DFT results

Cadmium on the mercury site in Ag2HgSnSSe3 in Cm, #8 (1 in 4) was studied in PET-OMat-S+D3(BJ) (machine-learned potential), where its ΔE_sub equals -0.80 eV.
Ni substituting for Mg in AlB2-type MgB2 in P6/mmm (1 in 8) was studied in HSE (remark: doubtful: it includes the strain energy of another functional's geometry), where its ΔE_sub equals 0.68 eV.
Within PET-OMAD-S (machine-learned potential), aluminum on the germanium site in TaNb2Ge2 in P4/mbm, #127 (1 in 12) is found to have a ΔE_sub of 0.37 eV.
Tellurium on the magnesium site in rocksaline MgMoN2 (1 in 8) was studied in DFT-LDA (remark: doubtful: it includes the strain energy of another functional's geometry), where its ΔE_sub equals 9.28 eV.